1. K$_2$Be$_2$F$_7$ (No. 12): DFT-r2SCAN n(K 3p) per atom summed over filled states 6.0, mean energy of the filled potassium 3p states measured from the Fermi level -9.86 eV, n(F 2p) per atom summed over filled states 5.6, mean energy of the filled fluorine 2p states measured from the Fermi level -2.21 eV
2. GeVO$_4$ (No. 109): r2SCAN+U n(O 2p) per atom summed over filled states 4.9, mean energy of the filled oxygen 2p states measured from the valence band edge -3.34 eV
3. Nb4AuZnC2 (P-6m2): DFT-r2SCAN n(Nb 4d) per atom summed over filled states 4.1, mean energy of the filled niobium 4d states measured from the Fermi level -3.01 eV, n(Au 5d) per atom summed over filled states 9.5, mean energy of the filled gold 5d states measured from the Fermi level -4.77 eV, n(Zn 3d) per atom summed over filled states 9.9, mean energy of the filled zinc 3d states measured from the Fermi level -6.86 eV
4. Yb3Ge5 (P-62m): DFT-r2SCAN n(Yb 5d) per atom summed over filled states 1.9, mean energy of the filled ytterbium 5d states measured from the Fermi level -3.81 eV, n(Yb 4f) per atom summed over filled states 13.7, mean energy of the filled ytterbium 4f states measured from the Fermi level -0.33 eV, n(Ge 4s) per atom summed over filled states 1.3, mean energy of the filled germanium 4s states measured from the Fermi level -8.39 eV
5. Rb$_2$CuCrS$_4$ (No. 70): r2SCAN+rVV10 n(S 3p) per atom summed over filled states 4.8, mean energy of the filled sulfur 3p states measured from the Fermi level -2.99 eV
6. Li$_3$(TeO$_3$)(OH) (No. 11): r2SCAN+rVV10 n(H 1s) per atom summed over filled states 0.3, mean energy of the filled hydrogen 1s states measured from the valence band edge -4.85 eV, n(Te 5s) per atom summed over filled states 1.2, mean energy of the filled tellurium 5s states measured from the valence band edge -7.97 eV, n(Te 5p) per atom summed over filled states 2.0, mean energy of the filled tellurium 5p states measured from the valence band edge -3.93 eV
7. RbSbF$_5$ (No. 1): DFT-r2SCAN n(F 2p) per atom summed over filled states 5.6, mean energy of the filled fluorine 2p states measured from the valence band edge -3.51 eV
8. LaBSe$_3$ (No. 33): DFT-r2SCAN n(La 5d) per atom summed over filled states 1.7, n(La 4f) per atom summed over filled states 0.2, mean energy of the filled lanthanum 4f states measured from the valence band edge -1.30 eV, n(B 2p) per atom summed over filled states 2.3, n(Se 4p) per atom summed over filled states 4.4, mean energy of the filled selenium 4p states measured from the valence band edge -2.23 eV
9. Mg$_2$MoRh$_5$B$_2$ (No. 127): DFT-r2SCAN n(Mo 4d) per atom summed over filled states 5.1, mean energy of the filled molybdenum 4d states measured from the Fermi level -3.04 eV, n(Rh 4d) per atom summed over filled states 8.3, mean energy of the filled rhodium 4d states measured from the Fermi level -3.30 eV, n(B 2p) per atom summed over filled states 2.5, mean energy of the filled boron 2p states measured from the Fermi level -4.91 eV
10. Mg$_2$RhBi (No. 123): DFT-r2SCAN n(Rh 4d) per atom summed over filled states 9.0, mean energy of the filled rhodium 4d states measured from the Fermi level -1.91 eV, n(Bi 6s) per atom summed over filled states 1.9, mean energy of the filled bismuth 6s states measured from the Fermi level -11.05 eV, n(Bi 6p) per atom summed over filled states 3.7, mean energy of the filled bismuth 6p states measured from the Fermi level -3.11 eV
11. CrSnAsO$_6$ (No. 102): r2SCAN+U n(As 4s) per atom summed over filled states 0.7, mean energy of the filled arsenic 4s states measured from the valence band edge -10.45 eV, n(As 4p) per atom summed over filled states 1.2, mean energy of the filled arsenic 4p states measured from the valence band edge -6.38 eV, n(O 2p) per atom summed over filled states 5.0, mean energy of the filled oxygen 2p states measured from the valence band edge -3.53 eV
12. BaCu$_2$Al$_3$ (No. 63): DFT-r2SCAN n(Ba 5p) per atom summed over filled states 5.9, mean energy of the filled barium 5p states measured from the Fermi level -13.81 eV, n(Cu 3d) per atom summed over filled states 9.7, mean energy of the filled copper 3d states measured from the Fermi level -3.72 eV, n(Al 3p) per atom summed over filled states 2.7, mean energy of the filled aluminum 3p states measured from the Fermi level -3.01 eV